Simulation summary

Crystal & Space group & Method & Formation energy [eV per atom] \\
\hline
intermetallic ZrTi2Pd & P4/mmm, #123 & r2SCAN+rVV10 & -0.29 \\